Calculated properties

## alpha-gallium nitride, Be replacing Ga adjacent to F replacing N, total magnetic moment 1 μB for q = 0 and 0 μB for q = -1
r²SCAN results
remark: one charge is never the lowest (negative U); such values missed their lab check
lattice relaxation energy in charge state 0, starting from the relaxed structure of charge state -1: 1.05 eV
HR factor, q = 0, starting at the q = -1 geometry: 43
effective phonon energy ħΩ in charge state 0, along the 0/-1 configuration coordinate: 22 meV
lattice relaxation energy in charge state -1, starting from the relaxed structure of charge state 0: 0.86 eV
HR factor, q = -1, starting at the q = 0 geometry: 27
effective phonon energy ħΩ in charge state -1, along the 0/-1 configuration coordinate: 28 meV

## Hf0.5Zr0.5O2/SiO2 on Si(001), Zr atom (bonded to 5 O at 2.00 to 2.37 Å and 1 H at 2.28 Å; bonded to the added H; 4.8 Å into the amorphous Hf0.5Zr0.5O2 from the SiO2/Hf0.5Zr0.5O2 interface nearest the channel's upper face) at interstitial H (charge -1; 4.4 Å into the amorphous Hf0.5Zr0.5O2 from the SiO2/Hf0.5Zr0.5O2 interface nearest the channel's lower face) in a stack
HSE results
remark: one small model of the interface; includes a wider rearrangement of the stack
IAO atomic charge of zirconium in the electronic ground state: 1.59 e